DFT results

1. isolated slab with 8 metal-atom layers built from bulk ferroelectric Pca21 ZrO$_2$ in the (011) orientation, polarized along c, with F⁻ adsorbates on the positive surface and fluorine substituted for oxygen on the negative, each at a coverage of 1 per 38 Å²: PBEsol on r²SCAN+rVV10 geometries (remark: not checked against measurements) surface energy (mean of both faces, relative to the crystal and free HF and H2O at 0 K) 0.85 J/m², energy relative to the bulk monoclinic (P21/c) phase and free HF and H2O at 0 K 302.1 meV per cation, energy of the crystal that it was cut from relative to the bulk monoclinic (P21/c) phase 52.3 meV per cation, vacuum level at the polarization's positive face minus that at its negative face 1.83 eV
2. M-phase (P21/c) HfO$_2$ (010) film with 6 layers of metal ions and vacuum on both sides, 1 O adsorbed as peroxide per 26 Å² cell on each surface: PBEsol on r²SCAN+rVV10 geometries (remark: not checked against measurements) surface energy (mean of both faces, relative to the crystal and free O2 at 0 K) 1.36 J/m², energy relative to the bulk monoclinic (P21/c) phase and free O2 at 0 K 373.7 meV per cation, energy change from the bare film (per O added as a peroxide, taking up O2, negative if favorable) -0.189 eV, magnitude of the difference between its faces' vacuum levels 0.00 eV
3. isolated slab with 8 metal-atom layers built from bulk ferroelectric Pca21 Hf$_{0.5}$Zr$_{0.5}$O$_2$ in the (110) orientation, polarization along the c axis, alternating Hf/Zr layers, coverage of 3 H$_2$O per 37 Å² on each surface: r²SCAN+rVV10 (remark: this method missed its lab check) surface energy (mean of both faces, relative to the crystal and free H2O at 0 K) -0.32 J/m², energy change from the bare film (per H2O taken up, negative if favorable) -1.747 eV